Simulation summary

Crystal; Case; Method; Remark; Result
amorphous gallium-zinc oxide (2:1 Ga:Zn); "O atom (of a hydroxyl; neighbours Zn at 1.89 Å (which has 4 O), Zn at 1.89 Å (4 O); H at 0.992 Å; 0.99 Å from the defect) at interstitial H (charge +1; as a hydroxyl; nearest metals Zn at 2.3 Å, Ga at 2.4 Å, Zn at 2.5 Å, Ga at 2.7 Å and Ga at 3.2 Å), broadened by 1 eV, energy scale aligned to the experimental peak of ZnO"; r2SCAN with half a core hole; "not checked against measurements; a learned potential made the glass; includes a lasting rearrangement of the glass"; "peak cross-section of the O K-edge absorption (1st of 3 peaks) 0.74 Mb; peak cross-section of the O K-edge absorption (2nd of 3 peaks) 1.03 Mb; peak cross-section of the O K-edge absorption (3rd of 3 peaks) 0.96 Mb"
reduced-density amorphous InGaZnO4 (ρ = 5.24 g cm⁻³); O atom (neighbours Ga at 1.81 Å (which has 4 O), Zn at 1.87 Å (3 O), Zn at 1.98 Å (4 O)), pristine, quenched model 6, 1 eV broadening, energies calibrated against the measured ZnO peak; r2SCAN with a full core hole; "not checked against measurements; a learned potential made the glass"; "peak cross-section of the O K-edge absorption (1st of 2 peaks) 1.09 Mb; peak cross-section of the O K-edge absorption (2nd of 2 peaks) 1.12 Mb"
amorphous indium-zinc oxide (2:1 In:Zn); O atom (neighbours In at 2.09 Å (which has 4 O), In at 2.17 Å (6 O), In at 2.24 Å (6 O), In at 2.31 Å (6 O)), pristine, quenched model 1, 1 eV broadening, energies calibrated against the measured ZnO peak; r2SCAN with half a core hole; "not checked against measurements; a learned potential made the glass"; "peak cross-section of the O K-edge absorption (1st of 2 peaks) 0.95 Mb; peak cross-section of the O K-edge absorption (2nd of 2 peaks) 1.08 Mb"
amorphous In-Ga-Zn oxide (In:Ga:Zn = 10:1:1); "O atom (neighbours In at 2.06 Å (which has 5 O), In at 2.09 Å (6 O), In at 2.09 Å (6 O); 2.95 Å from the defect) at an O vacancy (charge 0; the missing O was bonded to 4 In; nearest metals In at 1.7 Å, In at 2.0 Å, In at 2.5 Å, In at 2.9 Å and Zn at 3.7 Å), 1 eV broadening, energy scale calibrated to ZnO's measured peak"; r2SCAN with a full core hole; "not checked against measurements; a learned potential made the glass"; "peak cross-section of the O K-edge absorption (1st of 3 peaks) 0.88 Mb; peak cross-section of the O K-edge absorption (2nd of 3 peaks) 0.84 Mb; peak cross-section of the O K-edge absorption (3rd of 3 peaks) 0.46 Mb"
amorphous gallium-zinc oxide (1:1 Ga:Zn); "O atom (neighbours Ga at 1.87 Å (which has 4 O), Ga at 1.93 Å (3 O), Zn at 2.10 Å (4 O); 2.94 Å from the defect) at an O vacancy (charge 0; the missing O was bonded to 2 Ga and 1 Zn; nearest metals Ga at 1.2 Å, Ga at 1.6 Å, Zn at 2.1 Å, Zn at 2.8 Å and Ga at 3.2 Å), broadened by 1 eV, energy scale aligned to the experimental peak of ZnO"; r2SCAN with half a core hole; "not checked against measurements; a learned potential made the glass"; "peak cross-section of the O K-edge absorption (1st of 4 peaks) 1.53 Mb; peak cross-section of the O K-edge absorption (2nd of 4 peaks) 0.92 Mb; peak cross-section of the O K-edge absorption (3rd of 4 peaks) 0.78 Mb; peak cross-section of the O K-edge absorption (4th of 4 peaks) 0.44 Mb"
amorphous gallium-zinc oxide (1:5 Ga:Zn); O atom (neighbours Zn at 1.93 Å (which has 3 O), Zn at 1.94 Å (4 O), Zn at 1.95 Å (4 O), Zn at 2.15 Å (4 O)), pristine, quenched model 5, 1 eV broadening, energies calibrated against the measured ZnO peak; r2SCAN with half a core hole; "not checked against measurements; a learned potential made the glass"; "peak cross-section of the O K-edge absorption (1st of 3 peaks) 1.04 Mb; peak cross-section of the O K-edge absorption (2nd of 3 peaks) 0.96 Mb; peak cross-section of the O K-edge absorption (3rd of 3 peaks) 0.73 Mb"
amorphous gallium-zinc oxide (5:1 Ga:Zn); O atom (neighbours Ga at 1.77 Å (which has 4 O), Ga at 1.79 Å (4 O)), pristine, quenched model 2, 1 eV broadening, energies calibrated against the measured ZnO peak; r2SCAN with a full core hole; "not checked against measurements; a learned potential made the glass"; "peak cross-section of the O K-edge absorption (1st of 3 peaks) 0.96 Mb; peak cross-section of the O K-edge absorption (2nd of 3 peaks) 0.80 Mb; peak cross-section of the O K-edge absorption (3rd of 3 peaks) 0.47 Mb"
amorphous In-Ga oxide (In:Ga = 1:1); O atom (neighbours Ga at 1.87 Å (which has 4 O), In at 2.22 Å (6 O), In at 2.23 Å (5 O), In at 2.45 Å (6 O)), defect-free, quenched sample 5, 1 eV broadening, energy scale calibrated to ZnO's measured peak; r2SCAN with half a core hole; "not checked against measurements; a learned potential made the glass"; "peak cross-section of the O K-edge absorption (1st of 4 peaks) 0.87 Mb; peak cross-section of the O K-edge absorption (2nd of 4 peaks) 1.01 Mb; peak cross-section of the O K-edge absorption (3rd of 4 peaks) 1.05 Mb; peak cross-section of the O K-edge absorption (4th of 4 peaks) 0.46 Mb"
amorphous InGaZnO_x (In/Ga/Zn molar ratio 1/3/2); mean spectrum of 64 random O atoms, defect-free, 1 eV broadening, energy axis calibrated against the measured ZnO peak; r2SCAN with a full core hole; "not checked against measurements; a learned potential made the glass"; peak cross-section of the O K-edge absorption (the only peak) 1.03 Mb
amorphous In-Ga oxide (In:Ga = 1:2); O atom (neighbours Ga at 1.86 Å (which has 4 O), Ga at 1.93 Å (4 O), Ga at 2.00 Å (5 O)), defect-free, quenched sample 6, 1 eV broadening, energy scale calibrated to ZnO's measured peak; r2SCAN with half a core hole; "not checked against measurements; a learned potential made the glass"; "peak cross-section of the O K-edge absorption (1st of 3 peaks) 1.41 Mb; peak cross-section of the O K-edge absorption (2nd of 3 peaks) 1.14 Mb; peak cross-section of the O K-edge absorption (3rd of 3 peaks) 0.61 Mb"
amorphous In-Ga-Zn oxide (In:Ga:Zn = 2:2:1); "O atom (of a hydroxyl; neighbours Ga at 2.08 Å (which has 5 O), In at 2.23 Å (6 O), In at 2.33 Å (5 O); H at 0.973 Å; 0.97 Å from the defect) at interstitial H (charge +1; as a hydroxyl; nearest metals Ga at 2.5 Å, In at 2.7 Å, Ga at 2.8 Å, Zn at 2.8 Å and In at 2.9 Å), 1 eV broadening, energy scale calibrated to ZnO's measured peak"; LAK with a full core hole on r2SCAN geometries; "not checked against measurements; a learned potential made the glass"; "peak cross-section of the O K-edge absorption (1st of 3 peaks) 1.68 Mb; peak cross-section of the O K-edge absorption (2nd of 3 peaks) 0.75 Mb; peak cross-section of the O K-edge absorption (3rd of 3 peaks) 0.85 Mb"
amorphous In-Ga-Zn oxide (In:Ga:Zn = 1:4:1); O atom (neighbours Ga at 1.86 Å (which has 4 O), Ga at 1.91 Å (5 O), In at 2.17 Å (5 O)), defect-free, quenched sample 3, 1 eV broadening, energy scale calibrated to ZnO's measured peak; r2SCAN with half a core hole; "not checked against measurements; a learned potential made the glass"; "peak cross-section of the O K-edge absorption (1st of 3 peaks) 0.93 Mb; peak cross-section of the O K-edge absorption (2nd of 3 peaks) 1.02 Mb; peak cross-section of the O K-edge absorption (3rd of 3 peaks) 0.53 Mb"